Simulation summary

| Compound | Space group | expt. | Theory | Shear modulus [GPa] | Young's modulus of elasticity [GPa] |
|---|---|---|---|---|---|
| Li₃VS₄ | I-42m, #121 | - | r2SCAN meta-GGA | 12 | 32 |
| CaMg₁₄VO₁₆ | P4/mmm, #123 | - | r2SCAN+U | 125 | 299 |
| GdAlO3 perovskite | Pnma | shear modulus 120 GPa (perovskite, isotropic aggregate value) | r2SCAN meta-GGA | 123 | 307 |
| YTh₃ | C2/m, #12 | - | r2SCAN+rVV10 | 33 | 81 |